DFT results

We ran r2SCAN on hexagonal Nb$_{3}$PSe$_{3}$ (P6$_{3}$/m) and found that its reflectance trough wavelength is 400 nm and its reflectance at the dip is 30 %.
When orthorhombic Hf$_{2}$TiRh$_{3}$ (Immm) is calculated with r2SCAN, the reflectance trough wavelength is 400 nm and the reflectance at the dip is 47 %.
We ran r²SCAN+rVV10 on orthorhombic Sr$_{6}$Au$_{2}$Ga (Fmmm) and found that its reflectance trough wavelength is 690 nm and its reflectance at the dip is 61 %.
We ran r2SCAN on hexagonal ordered Mg$_{2}$PtIn$_{0.5}$Ga$_{0.5}$ (P$\bar{6}$m2) and found that its reflectance trough wavelength is 400 nm and its reflectance at the dip is 41 %.
We ran r2SCAN on orthorhombic Ba$_{6}$Ag$_{5}$Ga (Immm) and found that its reflectance trough wavelength is 620 nm and its reflectance at the dip is 28 %.
We ran r2SCAN on hexagonal SrHg$_{2}$ (P6/mmm) and found that its reflectance trough wavelength is 410 nm and its reflectance at the dip is 30 %.
We ran r2SCAN on rhombohedral SrCa$_{2}$Al$_{9}$ (R$\bar{3}$m) and found that its reflectance trough wavelength is 410 nm and its reflectance at the dip is 64 %.
When orthorhombic Mg$_{3}$ZnIn$_{3}$ (Cmmm) is calculated with r2SCAN, the reflectance trough wavelength is 500 nm and the reflectance at the dip is 72 %.